DFT results

According to DFT (r2SCAN), GdFe2B2 (space group #139) has a log moment slope with log volume of 0.25 and a hydrostatic bulk modulus of 134 GPa.